Computed values

MgGa₂GeO₆ (C2/c) / r²SCAN / net magnetization: 0.00 μB per atom
ScTiVN₃ (P3m1) / r²SCAN / net magnetization: 0.00 μB per atom
PtHg₃ (Cmmm) / r²SCAN / net magnetization: 0.00 μB per atom
Bi₂IrO₇ (Imma) / r²SCAN+rVV10 / net magnetization: 0.00 μB per atom
VAu5BeSb3 (Cm) / r²SCAN+rVV10 / net magnetization: 0.01 μB per atom
CrNbO₅ (P2₁) / r²SCAN+U+rVV10 (remark: the magnetic order is undecided) / net magnetization: 0.14 μB per atom
RuNF₂ (P2/m) / r²SCAN+rVV10 (remark: the magnetic order is undecided) / net magnetization: 0.02 μB per atom
ZrMnB₄ (Pbam) / r²SCAN / net magnetization: 0.00 μB per atom
Sr₂InO₃I (P4/nmm) / r²SCAN+rVV10 / net magnetization: 0.00 μB per atom
Hf₃Mn₃C (Fd3̄m) / r²SCAN (remark: the magnetic order is undecided) / net magnetization: 0.33 μB per atom
Mn₂FeRe₂F₁₅ (Cc) / r²SCAN+U / net magnetization: 0.00 μB per atom
HfTi₄As₃ (Pnma) / r²SCAN / net magnetization: 0.00 μB per atom